Crystal & Space group & Case & Functional & Remark & Result \\
\hline
Zr$_2$Se & P6$_3$/mmc & - & HISS & - & density of states within about 0.2 eV of the Fermi energy 0.392 states/eV per atom \\
CuV$_9$ & Cmmm & - & MACE-MPA-0 (machine-learned potential) & - & bulk modulus B$_0$ 173 GPa \\
ScPdAuZn & F-43m & neutral Au-on-Pd antisite, 32-atom cell, from the pure elements & LDA & doubtful: it includes the strain energy of another functional's geometry & formation enthalpy 0.1 eV \\
Pd$_3$Ta & Pmmn & (001) surface, 9.7 Å thick film & HSE06 & doubtful: it includes the strain energy of another functional's geometry & specific surface energy 1.8 J/m² \\